{"compound": "Fe4Al3B2", "space_group": "P4/mmm", "system": "Pt substituting for Fe (14-fold site), 1 in 16", "method": "DFT-r2SCAN", "lattice constant a [Å]": 8.082, "lattice constant c [Å]": 2.772, "mean distance from the doped site to its 2 nearest neighbours [Å]": 2.155, "change in volume per atom [%]": 1.825}
{"compound": "Ti3Ta4SiC4", "space_group": "P3m1, #156", "system": "point defect Hf(Ta) (site 1 of 4), 1 in 16", "method": "DFT-r2SCAN", "lattice constant a [Å]": 3.096, "lattice constant c [Å]": 18.76, "mean distance from the doped site to its 12 nearest neighbours [Å]": 3.077, "change in volume per atom [%]": 0.886}
{"compound": "MgSn2HgTe4", "space_group": "P2/m", "method": "DFT-r2SCAN", "lattice constant a [Å]": 7.607, "lattice constant b [Å]": 4.361, "lattice constant c [Å]": 7.716}
{"compound": "Ag4In19Pb", "space_group": "Cm", "method": "DFT-r2SCAN", "lattice constant a [Å]": 10.17, "lattice constant b [Å]": 10.23, "lattice constant c [Å]": 11.64}
{"compound": "cesium tetrachloromanganate(II)", "space_group": "C2/m, #12", "system": "point defect Au(Mn), 1 in 4", "method": "DFT-r2SCAN", "lattice constant a [Å]": 7.413, "lattice constant b [Å]": 7.410, "lattice constant c [Å]": 9.104, "mean distance from the doped site to its 6 nearest neighbours [Å]": 2.707, "change in volume per atom [%]": 2.538}
{"compound": "CuSiO3", "space_group": "Pmma", "system": "Cd substituting for Cu, 1 in 8", "method": "r2SCAN+rVV10", "remark": "not the ground state", "lattice constant a [Å]": 8.870, "lattice constant b [Å]": 2.842, "lattice constant c [Å]": 4.561, "mean distance from the doped site to its 4 nearest neighbours [Å]": 2.166, "change in volume per atom [%]": 2.589}
{"compound": "W3Si4", "space_group": "I4/mmm, #139", "system": "point defect Zn(Si) (10-fold site), 5% Zn", "method": "DFT-r2SCAN", "lattice constant a [Å]": 3.187, "lattice constant c [Å]": 19.01, "mean distance from the doped site to its 10 nearest neighbours [Å]": 2.635, "change in volume per atom [%]": 0.330}
{"compound": "YGaN2", "space_group": "P3m1, #156", "system": "point defect Sr(Y), 1 in 9", "method": "DFT-r2SCAN", "lattice constant a [Å]": 3.531, "lattice constant c [Å]": 5.580, "mean distance from the doped site to its 4 nearest neighbours [Å]": 2.370, "change in volume per atom [%]": 1.457}
{"compound": "VMoMn4", "space_group": "F-43m, #216", "system": "point defect Fe(Mn), 1 in 16", "method": "DFT-r2SCAN", "lattice constant a [Å]": 6.571, "mean distance from the doped site to its 6 nearest neighbours [Å]": 2.335, "change in volume per atom [%]": -0.221}
{"compound": "ZrTiN", "space_group": "Pmmn, #59", "system": "point defect C(N), 1 in 8", "method": "DFT-r2SCAN", "lattice constant a [Å]": 3.190, "lattice constant b [Å]": 4.128, "lattice constant c [Å]": 6.632, "mean distance from the doped site to its 6 nearest neighbours [Å]": 2.165, "change in volume per atom [%]": 0.672}
{"compound": "potassium pentavanadate", "space_group": "P31m, #157", "system": "point defect Ta(V) (4-fold site), 1 in 10", "method": "DFT-r2SCAN", "lattice constant a [Å]": 8.707, "lattice constant c [Å]": 5.066, "mean distance from the doped site to its 4 nearest neighbours [Å]": 1.844, "change in volume per atom [%]": 1.502}
{"compound": "CdZn2SeTe2", "space_group": "C222, #21", "system": "point defect Cl(Se), 1 in 4", "method": "DFT-r2SCAN", "lattice constant a [Å]": 4.221, "lattice constant b [Å]": 7.582, "lattice constant c [Å]": 10.01, "mean distance from the doped site to its 4 nearest neighbours [Å]": 3.026, "change in volume per atom [%]": 3.341}
{"compound": "H2HgNCl", "space_group": "Pmma, #51", "method": "rVV10", "lattice constant a [Å]": 6.879, "lattice constant b [Å]": 4.384, "lattice constant c [Å]": 5.112}
{"compound": "Ta2AlC MAX phase", "space_group": "P6_3/mmc, #194", "system": "point defect Ge(Al), 1 in 8", "method": "DFT-PBEsol", "lattice constant a [Å]": 3.079, "lattice constant c [Å]": 13.76, "mean distance from the doped site to its 12 nearest neighbours [Å]": 2.945, "change in volume per atom [%]": -0.235}
{"compound": "SrMoO4", "space_group": "C2/c", "system": "Te substituting for Mo, 1 in 4", "method": "DFT-HSE06", "lattice constant a [Å]": 5.441, "lattice constant c [Å]": 12.03, "mean distance from the doped site to its 4 nearest neighbours [Å]": 1.812, "change in volume per atom [%]": 0.263}
{"compound": "AgCrTiS4", "space_group": "P2/m", "method": "DFT-PBEsol", "lattice constant a [Å]": 5.858, "lattice constant b [Å]": 3.423, "lattice constant c [Å]": 12.36}
{"compound": "Pt2CuAl2", "space_group": "P4/mbm, #127", "system": "point defect Ir(Pt), 1 in 12", "method": "DFT-r2SCAN", "lattice constant a [Å]": 7.241, "lattice constant c [Å]": 2.811, "mean distance from the doped site to its 11 nearest neighbours [Å]": 2.657, "change in volume per atom [%]": -0.224}
{"compound": "HfZrGe2O8", "space_group": "Pm, #6", "system": "point defect Ga(Ge) (site 2 of 2), 1 in 8", "method": "DFT-r2SCAN", "lattice constant a [Å]": 4.617, "lattice constant b [Å]": 3.089, "lattice constant c [Å]": 9.311, "mean distance from the doped site to its 6 nearest neighbours [Å]": 2.007, "change in volume per atom [%]": 0.662}
{"compound": "Hf6SnC", "space_group": "R-3, #148", "method": "DFT-r2SCAN", "lattice constant a [Å]": 8.556, "lattice constant c [Å]": 7.570, "density [g/cm³]": 12.47, "mean distance to the nearest neighbour [Å]": 2.348, "shortest distance between two atoms [Å]": 2.242}
{"compound": "Sn2Si3", "space_group": "I-4m2, #119", "method": "DFT-r2SCAN", "lattice constant a [Å]": 4.165, "lattice constant c [Å]": 29.58}
{"compound": "Ni3In", "space_group": "Pm-3m, #221", "system": "point defect Fe(In), 1 in 8", "method": "DFT-PBEsol", "lattice constant a [Å]": 3.660, "mean distance from the doped site to its 12 nearest neighbours [Å]": 2.503, "change in volume per atom [%]": -1.838}
{"compound": "Ba3IrO6", "space_group": "C2/m, #12", "method": "DFT-r2SCAN", "remark": "not the ground state", "lattice constant a [Å]": 10.49, "lattice constant b [Å]": 6.073, "lattice constant c [Å]": 6.325, "density [g/cm³]": 6.914, "mean distance to the nearest neighbour [Å]": 2.150, "β of the conventional cell [°]": 123.4}
{"compound": "CsMgAgSe2", "space_group": "C2/m", "method": "DFT-r2SCAN", "lattice constant a [Å]": 6.410, "lattice constant b [Å]": 14.74, "lattice constant c [Å]": 6.460}
{"compound": "SrCa7", "space_group": "Fm-3m, #225", "system": "point defect Ba(Sr), 1 in 4", "method": "DFT-r2SCAN", "lattice constant a [Å]": 11.29, "mean distance from the doped site to its 12 nearest neighbours [Å]": 4.026, "change in volume per atom [%]": 0.511}